Calculated properties

r2SCAN+SOC predicts that holes in IGZO (Cmcm) has a Seebeck coefficient (1e+18 cm⁻³ doping, 300 K) of 684 uV/K, a Seebeck coefficient (1e+19 cm⁻³ doping, 300 K) of 486 uV/K, a Seebeck coefficient (1e+20 cm⁻³ doping, 300 K) of 293 uV/K and a Seebeck coefficient (1e+21 cm⁻³ doping, 300 K) of 126 uV/K. HSE06+SOC predicts that holes in low-temperature monoclinic barium bismuth oxide (P2₁/c) has a Seebeck coefficient (1e+18 cm⁻³ doping, 300 K) of 628 uV/K, a Seebeck coefficient (1e+19 cm⁻³ doping, 300 K) of 430 uV/K, a Seebeck coefficient (1e+20 cm⁻³ doping, 300 K) of 233 uV/K and a Seebeck coefficient (1e+21 cm⁻³ doping, 300 K) of 62 uV/K. HSE06+SOC predicts that holes in MgB₂C₂ (Pnnm) has a Seebeck coefficient (1e+18 cm⁻³ doping, 300 K) of 494 uV/K, a Seebeck coefficient (1e+19 cm⁻³ doping, 300 K) of 299 uV/K, a Seebeck coefficient (1e+20 cm⁻³ doping, 300 K) of 129 uV/K and a Seebeck coefficient (1e+21 cm⁻³ doping, 300 K) of 45 uV/K. r2SCAN+SOC gives electrons in AgCdInS₃ (Cm) (remark: The undoped crystal's own electrons and holes change the coefficient by 10 μV/K or more up to 10¹⁸ per cm³ at 900 K, and the second set's often at heavier doping and lower temperature too. Those values hang on the gap, and on giving electrons and holes the same relaxation time. r2SCAN usually makes a gap too narrow. HSE06 gives these bands a gap of 1.25 eV) a Seebeck coefficient (1e+18 cm⁻³ doping, 300 K) of -244 uV/K, a Seebeck coefficient (1e+19 cm⁻³ doping, 300 K) of -90 uV/K and a Seebeck coefficient (1e+20 cm⁻³ doping, 300 K) of -27 uV/K. HSE06+SOC gives holes in ZnIn2Te2S2 (P1) a Seebeck coefficient (1e+18 cm⁻³ doping, 300 K) of 447 uV/K, a Seebeck coefficient (1e+19 cm⁻³ doping, 300 K) of 255 uV/K, a Seebeck coefficient (1e+20 cm⁻³ doping, 300 K) of 104 uV/K and a Seebeck coefficient (1e+21 cm⁻³ doping, 300 K) of 33 uV/K. r2SCAN+SOC gives holes in Sr4As2O (I4/mmm) a Seebeck coefficient (1e+18 cm⁻³ doping, 300 K) of 552 uV/K, a Seebeck coefficient (1e+19 cm⁻³ doping, 300 K) of 355 uV/K, a Seebeck coefficient (1e+20 cm⁻³ doping, 300 K) of 168 uV/K and a Seebeck coefficient (1e+21 cm⁻³ doping, 300 K) of 48 uV/K. r2SCAN+SOC gives holes in SrCa₈Sb₆ (R-3) a Seebeck coefficient (1e+18 cm⁻³ doping, 300 K) of 439 uV/K, a Seebeck coefficient (1e+19 cm⁻³ doping, 300 K) of 247 uV/K, a Seebeck coefficient (1e+20 cm⁻³ doping, 300 K) of 91 uV/K and a Seebeck coefficient (1e+21 cm⁻³ doping, 300 K) of 23 uV/K. HSE06+SOC predicts that electrons in GaAsO4 (C2221) has a Seebeck coefficient (1e+18 cm⁻³ doping, 300 K) of -393 uV/K, a Seebeck coefficient (1e+19 cm⁻³ doping, 300 K) of -203 uV/K and a Seebeck coefficient (1e+20 cm⁻³ doping, 300 K) of -64 uV/K.